DFT results

MgIn2Se4 (I-4, No. 82) was studied in r2SCAN+rVV10, where its density equals 4.80 g/cm³ and its cohesive energy equals 3.47 eV/atom.
Within r2SCAN+rVV10, ZrSn2O6 (P-31m, No. 162) is found to have a density of 6.46 g/cm³ and a cohesive energy of 5.80 eV/atom.
CaHI (P4/nmm, No. 129) was studied in r2SCAN+rVV10, where its density equals 3.97 g/cm³, its energy above competing phases equals -33 meV/atom and its cohesive energy equals 3.31 eV/atom. In the lab, CaHI (P4/nmm) shows a density of 3.76 g/cm³ (PbFCl type).
Within DFT (r2SCAN), LiNbWO6 (R3, No. 146) is found to have a density of 5.98 g/cm³ and an energy above competing phases of 19 meV/atom.
Within DFT (r2SCAN), LiTiSiAs (P4/nmm, No. 129) is found to have a density of 4.37 g/cm³, an energy above competing phases of 61 meV/atom, a cohesive energy of 4.16 eV/atom and a states at Fermi level of 0.25 per eV per atom.
LuRhH3 (Pm-3m, No. 221) was studied in DFT (PBE), where its density equals 9.82 g/cm³, its energy above competing phases equals -31 meV/atom, its cohesive energy equals 3.83 eV/atom and its states at Fermi level equals 0.28 per eV per atom.
RhBr3 (C2/m, No. 12) was studied in r2SCAN+rVV10, where its density equals 5.50 g/cm³, its energy above competing phases equals -563 meV/atom and its cohesive energy equals 3.13 eV/atom. Measurements on it find a density of 5.56 g/cm³ (monoclinic).
Within DFT (r2SCAN), K2CdSiS4 (I-4, No. 82) is found to have a density of 2.73 g/cm³ and an energy above competing phases of 31 meV/atom.
Within DFT (r2SCAN), Nb3B5 (P-62m) is found to have a density of 6.81 g/cm³, an energy above competing phases of 49 meV/atom, a cohesive energy of 7.03 eV/atom and a states at Fermi level of 0.15 per eV per atom.
Within r2SCAN+rVV10, Zr2Pb2AsS2 (R-3m, No. 166) is found to have a density of 7.10 g/cm³, a cohesive energy of 5.01 eV/atom and a states at Fermi level of 0.409 per eV per atom.
Within r2SCAN+rVV10, Ca2Tl5N (P-3m1, No. 164) is found to have a density of 9.12 g/cm³, an energy above competing phases of 9 meV/atom, a cohesive energy of 3.05 eV/atom and a states at Fermi level of 0.31 per eV per atom.
Ca4GeSeS4 (I4, No. 79) was studied in DFT (r2SCAN), where its density equals 3.14 g/cm³, its energy above competing phases equals 60 meV/atom and its cohesive energy equals 4.61 eV/atom.
Ca2Cu2I (R-3m, No. 166) was studied in DFT (r2SCAN), where its density equals 4.30 g/cm³, its energy above competing phases equals -8 meV/atom, its cohesive energy equals 3.29 eV/atom and its states at Fermi level equals 0.41 per eV per atom.
Within r2SCAN+rVV10, NaLiCl2 (P4/mmm) is found to have a density of 2.17 g/cm³, an energy above competing phases of 35 meV/atom and a cohesive energy of 3.45 eV/atom.
Cs2MgH4 (Pnma) was studied in r2SCAN+rVV10, where its density equals 3.10 g/cm³, its energy above competing phases equals 13 meV/atom and its cohesive energy equals 2.17 eV/atom.
Within r2SCAN+rVV10, inverse perovskite LiBaH3 is found to have a density of 3.88 g/cm³, an energy above competing phases of -65 meV/atom and a cohesive energy of 2.82 eV/atom. In experiments on it, the density is 3.756 g/cm³ (perovskite, X-ray powder diffraction).
Within DFT (r2SCAN), Nb6PtAl (Pm-3, No. 200) is found to have a density of 9.34 g/cm³, a cohesive energy of 6.34 eV/atom and a states at Fermi level of 1.33 per eV per atom.
Within DFT (r2SCAN), AgYS2 (I4_1md, No. 109) is found to have a density of 4.93 g/cm³, an energy above competing phases of 21 meV/atom and a cohesive energy of 4.77 eV/atom.
Within r2SCAN+rVV10, LaCoC2 (Amm2, No. 38) is found to have a density of 6.83 g/cm³, an energy above competing phases of 22 meV/atom, a cohesive energy of 6.46 eV/atom and a states at Fermi level of 0.30 per eV per atom.
Te2Se (P3m1) was studied in optB86b-vdW, where its density equals 6.32 g/cm³ and its energy above competing phases equals 34 meV/atom.
PbCrO4 (I4_1/amd, No. 141) was studied in r2SCAN+rVV10, where its density equals 5.83 g/cm³, its energy above competing phases equals 18 meV/atom and its cohesive energy equals 4.82 eV/atom. Experiment gives PbCrO4 (P21/c) a cohesive energy of 2519.2 kJ/mol (standard enthalpy of atomisation at 298 K). Experiment gives PbCrO4 (crocoite, P21/c) a density of 6.1 g/cm³.
RuCu2Be3 (P-3m1, No. 164) was studied in DFT (r2SCAN), where its density equals 7.13 g/cm³, its cohesive energy equals 4.44 eV/atom and its states at Fermi level equals 0.36 per eV per atom.
Within DFT (r2SCAN), Rh2As (Fm-3m, No. 225) is found to have a density of 10.11 g/cm³, an energy above competing phases of -116 meV/atom, a cohesive energy of 5.11 eV/atom and a states at Fermi level of 0.34 per eV per atom.
Within DFT (r2SCAN), BaMgHg (P4/nmm, No. 129) is found to have a density of 6.16 g/cm³, an energy above competing phases of -1 meV/atom, a cohesive energy of 1.81 eV/atom and a states at Fermi level of 0.74 per eV per atom.
Within r2SCAN+rVV10, HgCdO2 (R-3m, No. 166) is found to have a density of 8.88 g/cm³, an energy above competing phases of 9 meV/atom and a cohesive energy of 2.83 eV/atom.
Li4ZnGaAl2 (P-4m2) was studied in DFT (r2SCAN), where its density equals 3.03 g/cm³, its energy above competing phases equals 1 meV/atom, its cohesive energy equals 2.51 eV/atom and its states at Fermi level equals 0.16 per eV per atom.
V4Be2C5 (P-3m1, No. 164) was studied in DFT (r2SCAN), where its density equals 5.12 g/cm³, its energy above competing phases equals 68 meV/atom, its cohesive energy equals 6.30 eV/atom and its states at Fermi level equals 0.26 per eV per atom.
Within DFT (r2SCAN), ScHO (P2_1/c, No. 14) is found to have a density of 3.10 g/cm³, an energy above competing phases of 50 meV/atom and a cohesive energy of 5.43 eV/atom.
CuTiS2 (R3m, No. 160) was studied in DFT (PBEsol), where its density equals 4.63 g/cm³ and its states at Fermi level equals 0.50 per eV per atom.
Within r2SCAN+rVV10, Ac2O2(CN2) (P-3m1, No. 164) is found to have a density of 6.88 g/cm³, an energy above competing phases of -37 meV/atom and a cohesive energy of 6.71 eV/atom.
RuIr3B (P3m1, No. 156) was studied in DFT (PBEsol), where its density equals 18.38 g/cm³ and its states at Fermi level equals 0.67 per eV per atom.
Cs2NaCoF6 (P-3m1, No. 164) was studied in r2SCAN+U, where its density equals 4.06 g/cm³.